excess Co atom in non-crystalline ZrO2, in the +3 charge state, mean over the most stable site of each cell | r2SCAN (remark: this method missed its lab check; a learned potential made the glass) | separation of the cobalt atom from its closest neighbor 1.82 Å